When Ag2Zn3Al3 (C2/m, monoclinic) is calculated with r2SCAN meta-GGA, the nearest neighbours (Zn–Zn) is 2.59 Å, the nearest neighbours (Ag–Al) is 2.67 Å and the nearest neighbours (Al–Al) is 2.70 Å.
When Mn2FeCo2IrAl2 (P-4m2, tetragonal) is calculated with r2SCAN meta-GGA, the nearest neighbours (Mn–Co) is 2.50 Å, the nearest neighbours (Mn–Fe) is 2.50 Å, the nearest neighbours (Co–Al) is 2.53 Å and the nearest neighbours (Ir–Al) is 2.53 Å.
We ran r2SCAN meta-GGA on CeMgPt (P-62m, hexagonal) and found that its nearest neighbours (Mg–Pt) is 2.72 Å and its nearest neighbours (Ce–Pt) is 3.07 Å.
When C14H10Cl2N4 (C2/c, monoclinic) is calculated with r²SCAN+rVV10, the nearest neighbours (H–N) is 1.02 Å, the nearest neighbours (C–H) is 1.08 Å, the nearest neighbours (C–N) is 1.28 Å, the nearest neighbours (C–C) is 1.39 Å and the nearest neighbours (C–Cl) is 1.74 Å.
We ran r2SCAN meta-GGA on Cs2Sr(TeO3)2 (R-3m) and found that its nearest neighbours (Te–O) is 1.86 Å, its nearest neighbours (Sr–O) is 2.54 Å and its nearest neighbours (Cs–O) is 3.14 Å.
When La2Cu3Ge5 (Ibam, orthorhombic) is calculated with r2SCAN meta-GGA, the nearest neighbours (Cu–Ge) is 2.40 Å and the nearest neighbours (La–Ge) is 3.13 Å.
When Sc5Al2 (R-3m, rhombohedral) is calculated with r2SCAN meta-GGA, the nearest neighbours (Sc–Al) is 2.85 Å.
We ran r2SCAN meta-GGA on ScAl2 (P63/mmc) and found that its nearest neighbours (Al–Al) is 2.59 Å and its nearest neighbours (Sc–Al) is 3.11 Å.